Calculated properties

corundum (Al2O3), H_i–C_O, charge 0, spin 1/2, about C1 symmetry, nucleus: O with 4 Al at 1.87 to 1.99 Å, 2.7 Å from the atom with the most spin | hybrid DFT (HSE06) | ¹⁷O HFC principal value Aii (lowest in magnitude): -16.3 MHz | oxygen-17 hyperfine interaction tensor eigenvalue with the middle absolute value: -16.3 MHz | ¹⁷O HFC principal value Aii (greatest in magnitude): -35.5 MHz | core spin-polarisation contribution to A_iso(¹⁷O): 4.80 MHz
heavily boron-doped SiGe (F-43m, 1.5×10²¹ dopant atoms/cm³ on 6.25% of the germanium sites), ordered alloy at its undoped r2SCAN lattice constants, regularly spaced neutral dopants with local -43m symmetry | DFT (r2SCAN) (remark: not checked against measurements) | average first-shell distance around boron: 2.099 Å | B offset from the regular lattice position: 0.00 Å | mean undoped-host bond length at the substitution site: 2.402 Å
3-layer stack of WSi2N4 in AbBcBbA BcCaCcB CbBaBbC stacking, anion positions in capital letters, lowest atomic plane first | DFT (LDA) (remark: not checked against measurements) | V_2 − V_1 (mean electrostatic potential at each layer's atoms, layers numbered from the bottom): 142.0 mV | V_3 − V_2 (mean electrostatic potential at each layer's atoms, layers numbered from the bottom): -0.7 mV
gaseous InH3(py), name: trihydrido(pyridine)indium | ωB97X-D3(BJ) | center-to-ligand In-H separation: 1.736 Å | In–N separation: 2.344 Å | smallest ∠(H–In–H): 118 deg | maximum H-In-H angle: 119 deg | minimum H-In-N angle: 95 deg | largest H–In–N bond angle: 98 deg
one Sb atom on free-standing pristine monolayer 1H-TaS2, where it lands | rev-vdW-DF2 | electrons lost by Sb according to Bader charge analysis: 0.95 e | local magnetic moment on the Sb atom from Hirshfeld partitioning: 0.00 μ_B | spin moment of the whole cell (N↑ − N↓): 0 μ_B | shortest Sb-S distance: 2.53 Å | shortest Sb-Ta distance: 3.00 Å
TiC (Fm-3m), randomly placed Si atoms on Ti sites, 2.9 per 100 lattice sites, or 6% of the Ti sites, atoms at rest, averaged over directions | r²SCAN + Kubo-Greenwood on PBEsol geometries (remark: not checked against measurements; over 15% unsure, as the sampled cells differ; the extrapolation to zero broadening is over 20% unsure; the cells have too few levels near the Fermi level for a sure extrapolation; unreliable and perhaps mostly an artifact, as the method gives even the perfect crystal a sizable resistivity; functionals differ widely on it) | residual resistivity ρ0: 9.4 μΩ·cm | ρ_res/c (c = defect concentration): 3.3 μΩ cm per % of sites
Si(100)-(2×1), with one Cl on each dimer atom, reaction BCl3 → BCl2* + Cl* (opening one of the surface's Si-Si bonds), 1.18 nm² cell, gas at 10 Pa | transition-state theory on r²SCAN+rVV10 (remark: this method missed its lab check on sticking probabilities; the product can fall back, so it assumes a further step that takes 1 s) | log10 of the net turnover frequency in s⁻¹ at 150 °C, neglecting competing reactions: -33.7 | log10 of the net turnover frequency in s⁻¹ at 250 °C, neglecting competing reactions: -29.4 | log10 of the net turnover frequency in s⁻¹ at 350 °C, neglecting competing reactions: -26.6 | log10 of the net turnover frequency in s⁻¹ at 450 °C, neglecting competing reactions: -24.6
a-InGaZnO (In:Ga:Zn = 3:1:2), Zn atom (bonded to 4 O; to 5 O without the defect; 3.54 Å from the defect) at an O vacancy (charge 0; the missing O was bonded to 2 In and 1 Ga; nearest metals In at 1.5 Å, In at 1.6 Å, Ga at 2.9 Å, Ga at 3.1 Å and In at 3.4 Å) | LAK on r²SCAN geometries (remark: such values missed their lab check; a learned potential made the glass; it may ionize in a larger cell; includes a lasting rearrangement of the glass) | ⁶⁷Zn NQCC (C_Q): -23.4 MHz
zinc blende ZnS (F-43m), N_S, lowest formation energy configuration for each q | hybrid DFT (HSE06) (remark: not checked against measurements) | lowest principal elastic dipole moment at charge 0 (positive sign: defect expands the lattice): -4.7 eV | P2 (q = 0), elastic dipole tensor eigenvalue with P1 ≤ P2 ≤ P3 (positive for expansion): -4.7 eV | maximum eigenvalue of the elastic dipole tensor Pij for q = 0 (positive = expansive): -1.7 eV
a-InGaZnO (In:Ga:Zn = 1:3:2), O atom (bonded to 1 Ga and 2 Zn; 2.52 Å from the defect) at interstitial H (charge -1; as H on metal; nearest metals Zn at 1.6 Å, Ga at 1.8 Å, Zn at 2.8 Å, Zn at 2.9 Å and Ga at 2.9 Å) | DFT (r2SCAN) (remark: not checked against measurements; a learned potential made the glass; usually not the lowest form at this charge; without the cell's charged background, about 0.2 eV higher per unit of positive charge; with the core hole its sign may differ) | initial-state O 1s binding energy relative to the average for oxygen in the defect-free film: -0.78 eV | ΔEB(O 1s, initial state) with respect to the same site in the defect-free cell: -0.14 eV
the reaction CH3CH2CH2C* → CH3CH2CHC* + H* on Ru(10-15) | harmonic transition-state theory on r²SCAN+rVV10//rev-vdW-DF2 (remark: the same calculation in rev-vdW-DF2 missed its lab check on barriers) | log10(kf/s⁻¹) at 200 °C: 9.3 | log10(kf/s⁻¹) at 300 °C: 9.9 | log10(kf/s⁻¹) at 400 °C: 10.4 | log10 kb (s⁻¹ per site, unit coverages) at 300 °C: 5.2
a-InGaZnO (In:Ga:Zn = 1:3:6), Zn atom (bonded to 4 O; 3.83 Å from the defect) at an O vacancy holding one H (charge +1; as H on metal; the missing O was bonded to 1 Ga and 3 Zn; nearest metals Zn at 1.7 Å, Zn at 1.9 Å, Zn at 2.2 Å, Ga at 2.9 Å and Zn at 2.9 Å) | LAK on r²SCAN geometries (remark: such values missed their lab check; a learned potential made the glass) | ⁶⁷Zn NQCC (C_Q): 36.2 MHz
unsupported (100) nanosheet comprising 2 cationic layers of antipolar Pbca-HfO2, 10.0 x 5.2 x 5.0 Å reference cell for hkl, uncovered surfaces | one-shot HSE06 on r²SCAN+rVV10 orbitals and geometries (remark: not checked against measurements; the k-mesh can miss a band edge) | mean electron affinity χ of the two faces, referenced to the bulk conduction band minimum: 2.12 eV
amorphous InGaZnO4 of low density (5.53 g/cm³), Ga atom (neighbours O at 1.83, 1.85 and 1.87 Å; H at 1.60 Å; nearest metal Zn at 2.89 Å; 1.6 Å from the defect) at an O vacancy holding one H (charge +1; as H on metal; the missing O was bonded to 1 In and 2 Ga; nearest metals Ga at 1.7 Å, In at 2.2 Å, Ga at 2.5 Å, Zn at 3.0 Å and Ga at 3.5 Å) | DFT (r2SCAN) (remark: such values missed their lab check; a learned potential made the glass) | nuclear quadrupole coupling constant C_Q of ⁷¹Ga: 13.5 MHz | asymmetry ηQ of the quadrupole coupling tensor: 0.74
monoclinic (P21/c) HfO2 with La on 6.25% of the cation sites, Al on 6.25% of the cation sites and compensating vacancies on 3.12% of the O sites, stress-free, one quasi-random Hf28La2Al2O62 cell | hybrid DFT (HSE06) (remark: not checked against measurements) | minimum pseudocubic lattice parameter: 5.134 Å | intermediate pseudocubic lattice constant: 5.185 Å | longest pseudocubic lattice constant: 5.306 Å
(101) surface of α-cristobalite SiO2 with 4.9 Q³ silanols/nm², band of the C-C stretch of CH2 bonded to C and Si (mixed with the C-C stretch of CH3 bonded to C; skeletal bend at Si bonded to C and three O; the higher in wavenumber of 2 such; one mode per cell) at the reacting site after the step O-H* + Si(nPr)(OMe)3 → O-Si(nPr)(OMe)2* + MeOH, 1.6 nm² surface cell | DFT (PBEsol) (remark: such values missed their lab check in r2SCAN+rVV10; the product may have lower forms) | vibrational frequency in the harmonic approximation: 1071 cm-1
zinc-blende InP (F-43m), Pt on In's site | DD-RSH-CAM (remark: spin-orbit coupling matters here, and is left out; less sure for a partly filled d or f shell; a charge may not be stable) | E(2−/−) - E_VBM: 1.36 eV | E_CBM - E(2−/−): 0.09 eV
wurtzite GaN (P63mc), H_i–Mg_Ga, lowest formation energy configuration for each q | DFT (r2SCAN) (remark: not checked against measurements) | lowest principal elastic dipole moment at charge 0 (positive sign: defect expands the lattice): 4.0 eV | P2 (q = 0), elastic dipole tensor eigenvalue with P1 ≤ P2 ≤ P3 (positive for expansion): 8.3 eV | maximum eigenvalue of the elastic dipole tensor Pij for q = 0 (positive = expansive): 9.1 eV
hydrolytic cleavage of the silicon–oxygen bond of the SiO2 model compound SiF3-OSi(OH)2F facilitated by aqueous H3PO4, 3 additional explicit water molecules, 1 M etchant, associative mechanism | ωB97M-V/SMD//B3LYP-D4 (remark: this method missed its lab check; rough, as its top isn't a saddle) | largest free energy barrier at 25 °C measured from the reactants or any preceding minimum: 38.6 kJ/mol | base-10 logarithm of the per-bond Eyring rate in s⁻¹ at 25 °C and an etchant concentration of 1 mol L⁻¹: 6.0 | log_10 of the per-bond second-order Eyring rate constant (M⁻¹ s⁻¹) at 25 °C in the dilute limit: 6.0
gas-phase dissociation Cu(acac)(PF3)⁻ → Cu(acac) + PF3⁻, acac: acetylacetonato | ωB97M-V//ωB97X-D3(BJ) (remark: not checked against measurements) | dissociation energy at 0 K: 1.94 eV
gas-phase ion-pair formation e⁻ + SiH3(OEt) → SiH3⁻ + OEt⁺ (rearranged) + e⁻ | CCSD(T)//ωB97X-D3(BJ) (remark: not checked against measurements) | thermodynamic threshold (T = 0 K): 9.68 eV
bare W(110) surface versus an amorphous Si3N4 surface with 4.3 NH2 per nm² and 4.3 NH per nm², initial uptake of (cyclopentadienyl)trimethoxohafnium after the inhibitor acetic acid (100 Pa; a layer with a one-molecule gap in each cell wherever it stays), under 10 Pa of precursor | transition-state theory on optB88-vdW//r²SCAN+rVV10 (no better than guessing on published processes) (remark: r2SCAN+rVV10 missed its lab check on sticking probabilities; first steps on ideal surfaces, not a film's selectivity; one patch of a glass that a learned potential made; the slab has a lower form; this approach missed its lab check on selectivity; uptake on Si3N4 may be too low; uptake on W(110) may be too low) | log10 of the relative uptake rate on W(110) versus Si3N4 at 150 °C: -17.0 | log10 of the relative uptake rate on W(110) versus Si3N4 at 250 °C: -13.9 | log10 of the relative uptake rate on W(110) versus Si3N4 at 350 °C: -11.8
HfZrO4 (Pc), Pt_Hf, polar orthorhombic phase, alternating Hf/Zr (001) layers, charge state 0 | DFT (r2SCAN) | Bader charge of one Hf atom 3.4 Å from the defect center: 2.65 e | Bader charge of one Hf atom 3.6 Å from the defect center: 2.65 e | Bader charge of one Zr atom 3.6 Å from the defect center: 2.67 e | Bader charge of one O atom 3.7 Å from the defect center: -1.32 e | Bader charge of one Hf atom 3.8 Å from the defect center: 2.65 e
a-InGaZnO (In:Ga:Zn = 1:1:4), Zn atom (bonded to 4 O at 1.95 to 2.07 Å), defect-free, melt-quenched sample 3 | r²SCAN with semicore states (remark: such values missed their lab check; a learned potential made the glass) | ⁶⁷Zn NQCC (C_Q): 48.7 MHz